{"compound": "clean (100)-oriented TiN surface", "system": "TiCl4 adsorbed on a full inhibitor layer of acetylacetone (enol) (bound by Hacac → C5H7O2* + ½ H2; 3.4 per nm²), 1.78 nm² supercell", "method": "r2SCAN+rVV10", "remark": "not checked against measurements; the adsorbed precursor is ionized, so this holds only at about one per cell", "molecular adsorption energy (negative if bound) [eV]": -1.01}
{"compound": "the gas-phase dissociation MoH(CO)2⁻ → Mo(CO)2 + H⁻", "method": "ωB97M-V//ωB97X-D3(BJ)", "remark": "not checked against measurements; a ground state's spin is unsure", "dissociation energy at 0 K [eV]": 3.61}
{"compound": "isolated neutral Mg–Ge diatomic system", "system": "spin treatment: unrestricted, state: lowest found", "method": "scalar-relativistic r2SCAN", "expectation value of S² (1.8 Å apart)": 2.15, "expectation value of S² (2 Å apart)": 2.17, "expectation value of S² (2.2 Å apart)": 2.18, "expectation value of S² (2.4 Å apart)": 2.20}
{"compound": "the reaction Ir(C2H5)(CO)3* → Ir(C2H4)(CO)3* + H* on Ir(111)", "method": "harmonic transition-state theory on rev-vdW-DF2", "remark": "this method missed its lab check on barriers; a ligand is bound by another atom than usual; only an estimate, as no saddle converged; further bonds break past the saddle", "log10 of the forward rate constant in s⁻¹ (200 °C)": 9.2, "log10 of the forward rate constant in s⁻¹ (300 °C)": 9.8, "log10 of the forward rate constant in s⁻¹ (400 °C)": 10.2, "log10 of the backward rate constant in s⁻¹ (300 °C, per site at unit coverages)": 6.5}
{"compound": "tricarbonyl(2,3-dimethylbutadiene)ruthenium adsorbed on hydroxylated anatase TiO2(001), with 4.7 terminal OH per nm²", "system": "coverage 0.78 × 10¹⁴ cm⁻², molecular state", "method": "r2SCAN+rVV10", "remark": "the real surface's reconstruction is left out", "net Bader charge on the adsorbate [e]": 0.01, "vacuum level shift on adsorption [eV]": -0.10}
{"compound": "amorphous HfO2 with 6.7 OH per nm²", "system": "phenylphosphonic acid adsorbed, 1.19 nm² cell", "method": "HSE06-D3(BJ)//r2SCAN+rVV10", "remark": "not checked against measurements; one patch of a glass that a learned potential made", "molecular adsorption energy (negative if bound) [eV]": -2.25}
{"compound": "model native oxide of W: a-WO3, 4.1 OH nm⁻²", "system": "H2O adsorbed on a full inhibitor layer of butanethiol (bound by BuSH + OH* → C4H9S* + H2O; 4.1 per nm²), 1.46 nm² supercell", "method": "ωB97M-V//r2SCAN+rVV10", "remark": "r2SCAN+rVV10 missed its lab check on layers' densities and losses; one patch of a glass that a learned potential made", "molecular adsorption energy (negative if bound) [eV]": -0.46}
{"compound": "In3AlAs4", "space_group": "P-43m, cubic", "system": "ruthenium interstitial, ordered alloy", "method": "hybrid DFT (HSE06)", "remark": "a lower state may be missing; a charge may not be stable; this method missed its lab check", "highest stable charge [e]": 2}
{"compound": "amorphous InGaZnO4 (a-InGaZnO4)", "system": "O atom (bonded to 3 In and 1 Ga at 1.95 to 2.34 Å), quenched, defect-free, sample ID 4", "method": "r2SCAN with semicore states", "remark": "such values missed their lab check; a learned potential made the glass", "quadrupole coupling C_Q of ¹⁷O [MHz]": 1.74}
{"compound": "aluminum monophosphide (AlP)", "space_group": "F-43m, cubic", "system": "C_P at the ISF on the (111) plane, charge state -1", "method": "PBEsol on rescaled r2SCAN geometries (VASP)", "remark": "not checked against measurements; uncertain by about 0.005 eV from the potential step across the fault", "segregation energy (on the site nearest the fault plane, negative if bound, from the side of the polar fault on which the guest's energy is lower) [eV]": 0.030, "segregation energy (on the lowest site near the fault, negative if bound, from the side of the polar fault on which the guest's energy is lower) [eV]": 0.013}
{"compound": "gaseous PHBr", "system": "name: bromohydridophosphorus", "method": "ωB97M-V//ωB97X-D3(BJ)", "P 3p share of the orbital emptied by vertical ionization [%]": 78, "Br 4p share of the orbital emptied by vertical ionization [%]": 20, "root-mean-square radius of the orbital emptied by vertical ionization [Å]": 1.6}
{"compound": "V_O-2H complex in a-InGaO with In:Ga = 2:1", "system": "mean over sites, E_F = E_c, versus ½O2 and ½H2", "method": "DFT (r2SCAN)", "remark": "a learned potential made the glass; not checked against measurements", "formation energy (charge +2) [eV]": 2.18, "formation energy (charge 0) [eV]": 4.23}
{"compound": "hydroxylated alpha-phase Al2O3 (0001) with 15.3 × 10¹⁴ bridging OH groups per cm²", "system": "surface O atom (bonded to 2 Al, and to Al of the adsorbate; accepting an H bond from O; level with the adsorbate-free surface's top heavy atom) beside the adsorbed product of the step O-AlMe2* + O3 → O-AlMe(OOOMe)* (earlier: AlMe3 monomer binds at O-H and loses Me as CH4), coverage = 0.73/nm2", "method": "r2SCAN ΔSCF on r2SCAN+rVV10 geometries", "remark": "its lab check passed, but had no case like this; the product may have lower forms", "core-level O 1s binding energy (from the vacuum level of the adsorbate-free surface, calibrated to one measured line) [eV]": 533.93, "core-level O 1s binding-energy shift (relative to the substrate's own line) [eV]": -0.31, "initial-state part of the O 1s shift (relative to the substrate's own line) [eV]": -0.65, "final-state (screening) part of the O 1s shift (relative to the substrate's own line) [eV]": 0.34}
{"compound": "Ni in place of one Al atom 4.0 Å below the Al-terminated Al3Ta(110) surface", "method": "BEEF-vdW on rescaled rev-vdW-DF2 geometries", "remark": "the same calculation in rev-vdW-DF2 missed its lab check on pure metals", "substitution energy (Ni taken from ferromagnetic solid Ni, Al returned to solid Al) [eV]": 0.60}
{"compound": "Ca3Ti2O7 (Ruddlesden-Popper)", "system": "Cmc21, zero stress, ideal RP cell axes, a ≤ b", "method": "DFT (LDA)", "remark": "not checked against measurements; the cell is polar, so this may be a frozen ferroelectric's response", "ionic polarization from formal charges [μC/cm²]": 12.8}
{"compound": "decomposition of surface-bound SiCl3 to surface-bound SiCl2 and chlorine adatom on Mo(111)", "method": "harmonic transition-state theory on r2SCAN+rVV10//rev-vdW-DF2", "remark": "the same calculation in rev-vdW-DF2 missed its lab check on barriers; further bonds break past the saddle", "log10 of the forward rate constant in s⁻¹ (200 °C)": 9.9, "log10 of the forward rate constant in s⁻¹ (300 °C)": 10.4, "log10 of the forward rate constant in s⁻¹ (400 °C)": 10.8, "log10 of the backward rate constant in s⁻¹ (300 °C, per site at unit coverages)": 3.4}
{"compound": "gaseous WSF2", "system": "name: difluorosulfidotungsten", "method": "ωB97X-D3(BJ)", "W-S distance [Å]": 2.075, "W-F distance (center to ligand) [Å]": 1.833, "F-W-F angle [degrees]": 131, "F-W-S angle [degrees]": 115}
{"compound": "a-InZnO (In:Zn = 1:5)", "system": "O atom (bonded to 4 Zn at 1.96 to 2.06 Å), quenched, defect-free, sample ID 2", "method": "HSE06 on r2SCAN geometries", "remark": "such values missed their lab check; a learned potential made the glass", "quadrupole coupling C_Q of ¹⁷O [MHz]": 3.03}
{"compound": "gaseous CF3Cl", "system": "name: chlorotrifluoromethane", "method": "ωB97M-V//ωB97X-D3(BJ)", "Cl 3p share of the extra electron's orbital in the much stretched anion [%]": 54, "C 2p share of the extra electron's orbital in the much stretched anion [%]": 15, "C 2s share of the extra electron's orbital in the much stretched anion [%]": 15, "F 2p share of the extra electron's orbital in the much stretched anion [%]": 11, "share of the extra electron's orbital in the much stretched anion that lies outside the free atoms' occupied shells [%]": 5, "root-mean-square radius of the extra electron's orbital in the much stretched anion [Å]": 1.7}
{"compound": "H-covered Si(110)", "system": "loss peak (mostly the Si-H stretch of SiH bonded to three Si) in the infrared difference spectrum (after less before, reacting groups only, field normal to the surface, 20 cm-1 line width) of the step H* + H* → H2(g) (at two bonded surface atoms (Si-H and Si-H)), 1.3 nm² cell", "method": "r2SCAN+rVV10", "remark": "not checked against measurements; this method's intensities are noisy on Si and Ge, and weak ones by twofold or more; the product may have lower forms", "infrared intensity lost (per cell, as that of one line of the same height) [km/mol]": 21}
{"compound": "Ti2AlC", "space_group": "P6_3/mmc, hexagonal", "system": "O at a vacancy trap on the C sublattice, O coordination: 6 Ti, incl. E_f(V_C) vs. elemental C, O source: H2O, H2 released", "method": "RPBE on rescaled r2SCAN geometries", "remark": "not checked against measurements", "solution energy (without zero-point energy) [eV]": -0.63, "solution energy (with zero-point energy from r2SCAN) [eV]": -0.84}
{"compound": "gas-phase dissociation AlH2(nPr)⁻ → AlH(nPr) + H⁻", "method": "ωB97M-V//ωB97X-D3(BJ)", "remark": "not checked against measurements", "dissociation energy at 0 K [eV]": 3.01}
{"compound": "regular Al–O bond near the interface between amorphous InGaZnO4 and amorphous Al2O3 on top of it", "system": "0.1 Å into the amorphous InGaZnO4 from interface 1, total charge 0, reaction: Al-O + H2 → Al-H + H-O", "method": "hybrid DFT (HSE06)", "remark": "one path at one site in one model; the bonds that change differ from those named; a doubtful saddle; no saddle lies above both ends; not checked against measurements", "forward barrier [eV]": 1.58, "reverse barrier [eV]": 0.00}
{"compound": "H3O⁺-assisted hydrolysis of the Zr–N bond of ZrF3-NHZr(OH)3 (a model cluster for the oxidized zirconium nitride surface) in water", "system": "with 3 extra water molecules treated explicitly, 1 mol L⁻¹ etchant, via hydrolysis", "method": "ωB97M-V/C-PCM//B3LYP-D4", "remark": "this method missed its lab check; includes the metal's uptake of water; the metal may hold too few waters; forms with a further bridge, which can be much lower, were left out", "Gibbs energy of the reactant complex relative to the separated reactants (25 °C) [kJ/mol]": -182.4, "Gibbs energy of the transition state relative to the separated reactants (Zr-N breaks, 25 °C) [kJ/mol]": -126.7, "Gibbs energy of the product complex relative to the separated reactants (25 °C) [kJ/mol]": -262.0}
{"compound": "amorphous In-Ga-Zn oxide (In:Ga:Zn = 3:1:2)", "system": "O atom (bonded to 1 In, 1 Ga and 2 Zn at 1.93 to 2.25 Å), defect-free, quenched sample 6", "method": "r2SCAN with semicore states", "remark": "such values missed their lab check; a learned potential made the glass", "quadrupole coupling C_Q of ¹⁷O [MHz]": 1.57}
{"compound": "near-interface Ga dangling bond backed by three N, Al2O3 on Al0.25Ga0.75N(0001)", "system": "0.9 Å into the Al0.25Ga0.75N from interface 1, the Ga face, (0001), of Al0.25Ga0.75N against Al2O3, total charge 0, reaction: Ga• + HF → Ga-F + H", "method": "LC-ωPBE", "remark": "one path at one site in one model; the released atom ends up bonded, not free; the reactants have a lower arrangement; not checked against measurements", "forward barrier [eV]": 0.75, "reaction energy (final less initial state) [eV]": 0.10}
{"compound": "surface reaction CH2CH(a) → CH2C(a) + H(a) on the N termination of ε-TaN(10-11)", "method": "RPBE//rev-vdW-DF2", "remark": "not checked against measurements", "reaction energy (each species adsorbed separately) [eV]": -0.59}
{"compound": "La,Y-codoped polar orthorhombic (Pca2_1) ZrO2 with La on 3.12% and Y on 3.12% of the cation sites and compensating vacancies on 1.56% of the O sites", "system": "unstressed, one Zr30LaYO63 SQS, +P to −P along the lowest unconstrained path located, 32 f.u. switched", "method": "HSE06 on r2SCAN+rVV10 geometries", "theoretical band gap (at the transition state) [eV]": 5.13}
{"compound": "amorphous In-Zn oxide (In:Zn = 1:1)", "system": "In atom (bonded to 4 O and 1 H; to 5 O without the defect; 2.22 Å from the defect) at an O vacancy holding two H (charge 0; as two H on metals; the missing O was bonded to 4 In; nearest metals In at 2.1 Å, In at 2.2 Å, In at 2.2 Å, In at 2.3 Å and Zn at 3.5 Å)", "method": "LAK on r2SCAN geometries", "remark": "such values missed their lab check, which had only other elements; a learned potential made the glass", "quadrupole coupling C_Q of ¹¹⁵In [MHz]": -166}
{"compound": "amorphous SiC:H with a hydrogen content of 42 at.% (simulation cell Si40C44H60)", "system": "reaction Si-Si + H2 → Si-H + H-Si of one molecule with one Si-Si bond, at one 2.4 Å bond picked as typical, with the attacked Si bonded to 3 C and 1 Si, and the leaving Si to 1 H, 1 C and 2 Si at angles of 106°, 107° and 115° to the bond", "method": "rev-vdW-DF2 on r2SCAN+rVV10 geometries", "remark": "not checked against measurements; the glass is a bond-switching model", "energy of the molecule beside the bond before it reacts (relative to the free gas and the empty glass) [eV]": -0.11}
{"compound": "a-GaZnO (Ga:Zn = 1:1)", "system": "O atom (neighbours Ga at 1.84 Å (which has 4 O), Ga at 1.87 Å (3 O), Zn at 2.03 Å (4 O); 3.14 Å from the defect) at an O vacancy holding one H (charge 0; as H on metal; the missing O was bonded to 2 Ga and 1 Zn; nearest metals Ga at 1.9 Å, Ga at 1.9 Å, Zn at 2.0 Å, Ga at 3.6 Å and Ga at 3.6 Å)", "method": "HSE06 on r2SCAN geometries", "remark": "a learned potential made the glass; it may ionize in a larger cell; this form is never the stable one in HSE06", "net s spin on the atom (in its PAW sphere) [electrons]": 0.012, "net p spin on the atom (in its PAW sphere) [electrons]": 0.061}
{"compound": "gaseous SeI3", "system": "name: selenium triiodide", "method": "B2GP-PLYP-D3(BJ)//ωB97X-D3(BJ)", "remark": "not checked against measurements; probably a little low, as the bonds to iodine come out too short", "vertical electron affinity [eV]": 3.01}